DFT results

Formula	System	Functional	Result
otherwise H-covered 4H-SiC(000-1) with bilayer steps	reaction SiH3CH3(g) → SiH2CH3* + H* (dissociative adsorption; SiH2CH3 goes to the C atom and H to the Si atom) at an atom of a step's edge and the lower terrace's nearest (bare Si and bare C), 2.62 nm² cell	r2SCAN+rVV10	Si–C distance for the bond formed in the reaction, in the product 1.93 Å; H–Si distance for the bond formed in the reaction, in the product 1.48 Å
chlorine-passivated Si(100)-2×1 surface with one chlorine atom on each dimer atom	etch step (*Si)2(*SiCl)SiCl + CF2(g) → (*Si)2SiCl-CF2-*SiCl (CF2 inserting into the Si-Si dimer bond), simulation box with 1.18 nm² in-plane area	r2SCAN+rVV10	length of the new Si-C bond in the product (shorter of two) 1.92 Å; length of the new Si-C bond in the product (longer of two) 1.92 Å